Computed values

- clean Cu(111), H2O adsorbed on a full inhibitor layer of butanoic acid (bound by nPrCOOH → C4H7O2* + ½ H2; 6.1 per nm²), lateral cell area: 1.48 nm²: transition-state theory on optB88-vdW//r²SCAN+rVV10 (remark: r2SCAN+rVV10 missed its lab check on layers' densities and losses; includes a rearrangement of the surface; may be too slow, as its settled product isn't used) Arrhenius activation energy of molecular desorption (250 °C) 0.58 eV, log10 of the rate constant of molecular desorption in s⁻¹ (150 °C) 10.1, log10 of the rate constant of molecular desorption in s⁻¹ (250 °C) 11.4, log10 of the rate constant of molecular desorption in s⁻¹ (350 °C) 12.3, log10 of the rate constant of molecular desorption in s⁻¹ (450 °C) 13.0